Calculated properties

revPBE+D3(BJ) gives a Sb-for-S substitution (Sb$_\text{S}$) in a sheet of InS (25% Sb doping) a computed gap between filled and empty levels of 0.000 eV.